Computed values

Within r²SCAN+rVV10 with HSE06 band edges, Pt replacing Ge in ordered GeSe0.75S0.25 (space group P-1, #2) (ordered alloy, site 2i, 1 × S + 2 × Se at ⟨d⟩ = 2.53 Å, defect-favouring growth conditions, Δμ(Pt) = -1.48 eV and Δμ(Ge) = 0 eV vs. the elements) (remark: not checked against measurements) is found to have an E_f(q = +1, EF = E_VBM) of 2.12 eV, an E_f(q = 0, EF = E_VBM) of 2.31 eV, an E_f(q = -1, EF = E_VBM) of 3.09 eV, an E_f(q = -2, EF = E_VBM) of 3.69 eV and a defect formation energy at mid-gap of 2.24 eV.

Se replacing As in ordered AlSb0.75As0.25 (space group P-43m, #215) (alloy with ordered site occupancies, growth conditions best suited to forming the defect, μ_Se − μ_Se(elemental) = -1.65 eV, μ_As − μ_As(elemental) = -1.22 eV) was studied in r²SCAN+rVV10 with HSE06 band edges (remark: not checked against measurements), where its E_f(q = +1, EF = E_VBM) equals -0.41 eV and its defect formation energy at mid-gap equals 0.30 eV.

B replacing Zr in orthorhombic ZrPbO3 (atoms exchanged with reservoirs of the pure elements) was studied in DFT-HSE06 (remark: an unsure finite-size correction; a hybrid suits this metal reservoir poorly; not checked against measurements), where its E_f(q = -5, EF = E_VBM) equals 20.95 eV.

Within r²SCAN+rVV10 with HSE06 band edges, Nb replacing As in As2Se3 (space group C2/m, #12) (Wyckoff position 4i, 6-fold coordinated by Se at 2.68 Å on average, chemical potentials chosen to minimize the formation energy, μ_Nb = -2.63 eV and μ_As = -0.01 eV referenced to the elements) (remark: not checked against measurements) is found to have an E_f(q = -4, EF = E_VBM) of 4.89 eV and a defect formation energy at mid-gap of 0.74 eV.

Bi replacing P in ordered In0.5Al0.5P (space group P-4m2, #115) (growth conditions chosen to minimise the dopant's formation energy, chemical potentials of 0 eV (Bi) and -0.58 eV (P) referenced to the elements) was studied in r²SCAN with HSE06 band edges (remark: not checked against measurements), where its E_f(q = +2, EF = E_VBM) equals 1.12 eV, its E_f(q = 0, EF = E_VBM) equals 1.19 eV and its defect formation energy at mid-gap equals 1.19 eV.

Within r²SCAN+rVV10 with HSE06 band edges, Si replacing Ge in ordered GeSe0.25S0.75 (space group P-1, #2) (ordered alloy, Wyckoff position 2i, coordinated by 3 S at a mean distance of 2.44 Å, growth conditions minimizing its formation energy, μ_Si = -1.06 eV and μ_Ge = 0 eV referenced to the elemental phases) (remark: not checked against measurements) is found to have an E_f(q = +2, EF = E_VBM) of 1.40 eV, an E_f(q = +1, EF = E_VBM) of 1.47 eV, an E_f(q = 0, EF = E_VBM) of 1.41 eV and a defect formation energy at mid-gap of 1.41 eV.

Within r²SCAN with HSE06 band edges, Co on Li's site in ferroelectric LiTaO3 (space group R3c) (in the growth that favours it most, with chemical potentials relative to the elements of 0 eV for Co and -2.55 eV for Li) (remark: an unsure finite-size correction; not checked against measurements) is found to have an E_f(q = +5, EF = E_VBM) of -8.46 eV.

S replacing As in ordered Ga0.875Al0.125As (space group F-43m, #216) (site 16e of an ordered alloy, neighbours 1×Al and 3×Ga, ⟨d⟩ = 2.45 Å, most favourable growth regime, elemental-referenced chemical potentials of -1.84 eV (S) and -0.9 eV (As)) was studied in r²SCAN with HSE06 band edges + a hydrogenic model with r²SCAN's band mass (remark: not checked against measurements), where its E_f(q = 0, EF = E_VBM) equals 1.44 eV.

Ar at an interstitial site in cubic Sc2O3 (space group Ia-3, #206) (under the most favourable growth conditions for the dopant, Δμ_Ar = 0 eV relative to the elemental phase) was studied in r²SCAN with HSE06 band edges (remark: a lower state may be missing; not checked against measurements), where its E_f(q = +1, EF = E_VBM) equals 4.62 eV, its E_f(q = 0, EF = E_VBM) equals 5.69 eV, its E_f(q = -1, EF = E_VBM) equals 10.71 eV and its defect formation energy at mid-gap equals 5.69 eV.

Within r²SCAN+rVV10 with HSE06 band edges, Ir on Pb's site in rock-salt PbSe (space group Fm-3m) (in the growth that favours it most, with chemical potentials relative to the elements of 0 eV for Ir and -0.71 eV for Pb) (remark: the defect may not keep this charge in a larger cell; not checked against measurements) is found to have an E_f(q = +3, EF = E_VBM) of 1.94 eV and an E_f(q = +2, EF = E_VBM) of 1.76 eV.

Mn at an interstitial site in luzonite Ga0.75Al0.25As (ordered phase of the alloy, optimal growth conditions for incorporation, Mn chemical potential -0.37 eV relative to its elemental reference) was studied in r²SCAN with HSE06 band edges (remark: a lower state may be missing; not checked against measurements), where its E_f(q = +2, EF = E_VBM) equals 0.37 eV, its E_f(q = +1, EF = E_VBM) equals 1.42 eV, its E_f(q = 0, EF = E_VBM) equals 2.91 eV, its E_f(q = -1, EF = E_VBM) equals 5.01 eV and its defect formation energy at mid-gap equals 2.04 eV.

Within r²SCAN with HSE06 band edges, Ni replacing Al in ordered Ga0.25Al0.75P (space group P-43m, #215) (alloy with ordered site occupancies, growth conditions best suited to forming the defect, μ_Ni − μ_Ni(elemental) = -0.66 eV, μ_Al − μ_Al(elemental) = -1.19 eV) (remark: not converged with the cell's size; not checked against measurements) is found to have an E_f(q = +1, EF = E_VBM) of 1.90 eV.

Ni replacing Hf in CdI2-type HfS2 (growth conditions chosen to minimise the dopant's formation energy, chemical potentials of -0.71 eV (Ni) and -4.71 eV (Hf) referenced to the elements) was studied in r²SCAN+rVV10 with HSE06 band edges (remark: not checked against measurements), where its E_f(q = +2, EF = E_VBM) equals 2.00 eV, its E_f(q = +1, EF = E_VBM) equals 2.15 eV, its E_f(q = 0, EF = E_VBM) equals 1.68 eV, its E_f(q = -1, EF = E_VBM) equals 2.47 eV, its E_f(q = -2, EF = E_VBM) equals 3.40 eV and its defect formation energy at mid-gap equals 1.54 eV.

Within r²SCAN with HSE06 band edges, interstitial Au in zinc-blende CdS (space group F-43m) (in the growth that favours it most, with chemical potentials relative to the elements of 0 eV for Au) (remark: a lower state may be missing; the defect may not keep this charge in a larger cell; not checked against measurements) is found to have an E_f(q = +2, EF = E_VBM) of 0.69 eV.

Vanadium (V, which isn't a vacancy) on Zn's site in ZnTe (space group F-43m) (in the growth that favours it most, with chemical potentials relative to the elements of -0.91 eV for V and -0.69 eV for Zn) was studied in r²SCAN+rVV10 with HSE06 band edges (remark: not checked against measurements), where its E_f(q = +1, EF = E_VBM) equals 0.35 eV, its E_f(q = 0, EF = E_VBM) equals 1.17 eV, its E_f(q = -1, EF = E_VBM) equals 3.30 eV and its defect formation energy at mid-gap equals 1.17 eV.

Within r²SCAN with HSE06 band edges, Co replacing Zr in TiZrPb2O6 (space group R3m, #160) (growth conditions chosen to minimise the dopant's formation energy, chemical potentials of -1.77 eV (Co) and -9.04 eV (Zr) referenced to the elements) (remark: not checked against measurements) is found to have an E_f(q = -3, EF = E_VBM) of 6.87 eV and a defect formation energy at mid-gap of -0.13 eV.

Within r²SCAN with HSE06 band edges, Fe replacing Zr in tetragonal ZrO2 (growth conditions chosen to minimise the dopant's formation energy, chemical potentials of -2.59 eV (Fe) and -8.96 eV (Zr) referenced to the elements) (remark: not checked against measurements) is found to have an E_f(q = +1, EF = E_VBM) of 0.46 eV, an E_f(q = 0, EF = E_VBM) of 1.90 eV, an E_f(q = -1, EF = E_VBM) of 3.42 eV, an E_f(q = -2, EF = E_VBM) of 7.25 eV, an E_f(q = -3, EF = E_VBM) of 13.23 eV and an E_f(q = -4, EF = E_VBM) of 18.45 eV.

Within r²SCAN with HSE06 band edges, Ca replacing B in Al7BN8 (space group Cm, #8) (alloy with ordered site occupancies, growth conditions best suited to forming the defect, μ_Ca − μ_Ca(elemental) = -1.53 eV, μ_B − μ_B(elemental) = -1.72 eV) (remark: the host itself is unstable; the chemical potentials are unsure; not converged with the cell's size; not checked against measurements) is found to have an E_f(q = -1, EF = E_VBM) of 1.53 eV and a defect formation energy at mid-gap of -1.01 eV.

P replacing Ga in ordered Ga0.5Al0.5Sb (space group P-4m2, #115) (alloy with ordered site occupancies, growth conditions best suited to forming the defect, μ_P − μ_P(elemental) = -0.98 eV, μ_Ga − μ_Ga(elemental) = -0.41 eV) was studied in r²SCAN+rVV10 with HSE06 band edges (remark: not checked against measurements), where its E_f(q = +2, EF = E_VBM) equals 1.83 eV, its E_f(q = +1, EF = E_VBM) equals 2.08 eV, its E_f(q = 0, EF = E_VBM) equals 2.68 eV, its E_f(q = -2, EF = E_VBM) equals 5.42 eV and its defect formation energy at mid-gap equals 2.62 eV.

Ti on B's site in zinc-blende BP (space group F-43m) (in the growth that favours it most, with chemical potentials relative to the elements of -2.24 eV for Ti and -0.56 eV for B) was studied in r²SCAN with HSE06 band edges (remark: not converged with the cell's size; not checked against measurements), where its E_f(q = -2, EF = E_VBM) equals 10.40 eV.

Er on Mg's site in MgZnO2 (space group Pmc21) (an ordered alloy, with chemical potentials relative to the elements of 0 eV for Er and 0 eV for Mg) was studied in r²SCAN with HSE06 band edges (remark: the guest's 4f shell is frozen; not checked against measurements), where its E_f(q = +1, EF = E_VBM) equals -4.23 eV and its defect formation energy at mid-gap equals -2.29 eV.

Within r²SCAN with HSE06 band edges, Ni on In's site in InAl3P4 (space group P-43m) (an ordered alloy, in the growth that favours it most, with chemical potentials relative to the elements of -0.66 eV for Ni and -0.45 eV for In) (remark: not checked against measurements) is found to have an E_f(q = 0, EF = E_VBM) of 1.97 eV, an E_f(q = -1, EF = E_VBM) of 2.97 eV, an E_f(q = -2, EF = E_VBM) of 5.14 eV and a defect formation energy at mid-gap of 1.77 eV.

Na replacing Mg in ordered Mg0.75Cd0.25Te (space group P-43m, #215) (alloy with ordered site occupancies, growth conditions best suited to forming the defect, μ_Na − μ_Na(elemental) = -1.67 eV, μ_Mg − μ_Mg(elemental) = -1.96 eV) was studied in r²SCAN+rVV10 with HSE06 band edges (remark: not checked against measurements), where its E_f(q = +1, EF = E_VBM) equals 1.37 eV, its E_f(q = -1, EF = E_VBM) equals 1.96 eV and its defect formation energy at mid-gap equals 0.58 eV.

Within r²SCAN with HSE06 band edges, P at an interstitial site in ZrSiO4 (space group I41/amd, #141) (under the most favourable growth conditions for the dopant, Δμ_P = 0 eV relative to the elemental phase) (remark: a lower state may be missing; an unsure finite-size correction; not checked against measurements) is found to have an E_f(q = +4, EF = E_VBM) of -6.49 eV, an E_f(q = +3, EF = E_VBM) of -4.34 eV, an E_f(q = -5, EF = E_VBM) of 34.72 eV and a defect formation energy at mid-gap of 5.33 eV.

Within r²SCAN with HSE06 band edges, interstitial Pd in ScAl7N8 (space group Cm) (an ordered alloy, in the growth that favours it most, with chemical potentials relative to the elements of -0.13 eV for Pd) (remark: a lower state may be missing; the host itself is unstable; the chemical potentials are unsure; not checked against measurements) is found to have an E_f(q = +1, EF = E_VBM) of 3.36 eV.

Within r²SCAN with HSE06 band edges, Pd at an interstitial site in ordered Mg0.25Zn0.75Se (space group P-43m, #215) (ordered phase of the alloy, optimal growth conditions for incorporation, Pd chemical potential -0.17 eV relative to its elemental reference) (remark: a lower state may be missing; the defect may not keep this charge in a larger cell; an unsure finite-size correction; not checked against measurements) is found to have an E_f(q = +3, EF = E_VBM) of 1.11 eV.

Within r²SCAN with HSE06 band edges, Cd replacing Al in Al3YN4 (space group Cm, #8) (ordered alloy, Wyckoff position 2a, neighbors: 4 N, mean distance 1.96 Å, optimal growth conditions for incorporation on this site, element-referenced chemical potentials Cd: 0 eV, Al: -2.23 eV) (remark: the host itself is unstable; the chemical potentials are unsure; not converged with the cell's size; not checked against measurements) is found to have an E_f(q = -1, EF = E_VBM) of 3.05 eV and a defect formation energy at mid-gap of 1.19 eV.

Within r²SCAN with HSE06 band edges, Cd on W's site in WO3 (space group P21/c) (with chemical potentials relative to the elements of 0 eV for Cd and 0 eV for W) (remark: not checked against measurements) is found to have an E_f(q = -2, EF = E_VBM) of 13.63 eV, an E_f(q = -3, EF = E_VBM) of 15.41 eV, an E_f(q = -4, EF = E_VBM) of 16.66 eV and a defect formation energy at mid-gap of 10.27 eV.

Vanadium replacing Al in ordered AlSb0.5As0.5 (space group P-4m2, #115) (alloy with ordered site occupancies, growth conditions best suited to forming the defect, μ_V − μ_V(elemental) = -0.44 eV, μ_Al − μ_Al(elemental) = -0.3 eV) was studied in r²SCAN+rVV10 with HSE06 band edges (remark: the defect may not keep this charge in a larger cell; not checked against measurements), where its E_f(q = -2, EF = E_VBM) equals 4.58 eV.

K replacing Al in Al2MgO4 spinel (space group Fd-3m, #227) (atoms exchanged with reservoirs of the pure elements) was studied in DFT-HSE06 (remark: not checked against measurements), where its E_f(q = -2, EF = E_VBM) equals 15.56 eV.

Cd on Y's site in rhombohedral YOF (space group R-3m) (in the growth that favours it most, with chemical potentials relative to the elements of -1.42 eV for Cd and -8.27 eV for Y) was studied in r²SCAN with HSE06 band edges (remark: not checked against measurements), where its E_f(q = +1, EF = E_VBM) equals 1.02 eV, its E_f(q = 0, EF = E_VBM) equals 2.13 eV, its E_f(q = -1, EF = E_VBM) equals 3.37 eV, its E_f(q = -2, EF = E_VBM) equals 9.73 eV, its E_f(q = -3, EF = E_VBM) equals 15.62 eV and its defect formation energy at mid-gap equals 0.05 eV.

I replacing Sb in B3 AlSb (growth conditions chosen to minimise the dopant's formation energy, chemical potentials of -1.06 eV (I) and -0.48 eV (Sb) referenced to the elements) was studied in r²SCAN+rVV10 with HSE06 band edges (remark: not checked against measurements), where its E_f(q = +2, EF = E_VBM) equals 0.51 eV, its E_f(q = +1, EF = E_VBM) equals 1.74 eV, its E_f(q = 0, EF = E_VBM) equals 2.93 eV, its E_f(q = -1, EF = E_VBM) equals 4.76 eV, its E_f(q = -2, EF = E_VBM) equals 6.56 eV and its E_f(q = -3, EF = E_VBM) equals 8.88 eV.